La2AgPO2 (space group C2/m) | r²SCAN | enthalpy of formation -2.36 eV atom⁻¹